First-principles data

## LaPdGeN (P4/nmm), (100) surface, 5.9 Å film
DFT (r2SCAN) results
density of states within about 0.2 eV of the Fermi level: 0.426 states/eV per atom

## Hf2ZrNbS8 (#6), 2D sheet, 2 layers thick
rVV10 results
density of states within about 0.2 eV of the Fermi level: 0.368 states/eV per atom

## BaFe2Si2 (100) surface (#139), 8.1 Å thick film
hybrid DFT (HSE06) results
density of states within about 0.2 eV of the Fermi level: 0.367 states/eV per atom
spin polarisation near the Fermi level: 53.51 %
largest spin moment on one atom: 2.859 μB

## Sn3AsTe2 (001) surface (#12), 13.1 Å thick film
vdW-DF3-opt1 results
density of states within about 0.2 eV of the Fermi level: 0.432 states/eV per atom

## MnRu5Al4 (#123)
PBEsol+SOC results
density of states within about 0.2 eV of the Fermi level: 0.719 states/eV per atom
largest spin moment on one atom: 2.507 μB
largest orbital moment on one atom, in size: 0.026 μB

## Sr2CaGa2Ge2 (010) surface (#71), 4.6 Å thick film
r²SCAN+SOC results
density of states within about 0.2 eV of the Fermi level: 0.819 states/eV per atom

## SrYAu2Zn2 (11-20) surface (#164), 4.5 Å thick film
DFT-PBEsol results
remark: doubtful
density of states within about 0.2 eV of the Fermi level: 0.812 states/eV per atom

## V-phase Sc2AlSi2
hybrid DFT (HSE06) results
density of states within about 0.2 eV of the Fermi level: 0.248 states/eV per atom

## Ag3Al7, slab cut parallel to the (110) plane, around 12 Å thick, {551} surface in the parent cubic setting
DFT-PBEsol results
density of states within about 0.2 eV of the Fermi level: 0.383 states/eV per atom

## BiTeSe4 (#10), 2D sheet, 2 layers thick
mTASK results
density of states within about 0.2 eV of the Fermi level: 0.392 states/eV per atom

## NiAgSe3, slab cut parallel to the (010) plane, thickness ≈ 12 Å, indices referred to the ordered cell, S substituted for the outermost Se
hybrid DFT (HSE06) results
density of states within about 0.2 eV of the Fermi level: 0.262 states/eV per atom
spin polarisation near the Fermi level: 84.55 %
largest spin moment on one atom: 1.194 μB

## VWMoRu (110) surface (#216), 10.8 Å thick film
MS1 results
density of states within about 0.2 eV of the Fermi level: 0.817 states/eV per atom

## Mg2Ir3Zn3 (010) surface (#38), 11.8 Å thick film
r²SCAN+SOC results
density of states within about 0.2 eV of the Fermi level: 0.508 states/eV per atom

## SrIrZn2 (#166)
DFT (r2SCAN) results
density of states within about 0.2 eV of the Fermi level: 0.542 states/eV per atom
mean Fermi velocity: 4.421 10⁵ m/s

## MoCoNi2, (001) film, about 8 Å thick ({0001} on the underlying hexagonal axes)
hybrid DFT (HSE06) results
density of states within about 0.2 eV of the Fermi level: 0.562 states/eV per atom

## BaMgAu (P-62m)
DFT-PBEsol results
density of states within about 0.2 eV of the Fermi level: 0.760 states/eV per atom
shear modulus (Hill average): 12.11 GPa
Young's modulus (Hill average): 32.82 GPa
elastic constant C11: 44.08 GPa
elastic constant C12: 31.06 GPa
elastic constant C13: 33.09 GPa